Calculations on Cu2BiSbS2Cl4 (No. 38) with DFT (LDA) (remark: doubtful) yield a hole conductivity effective mass (directional harmonic mean) of 1.132 m₀.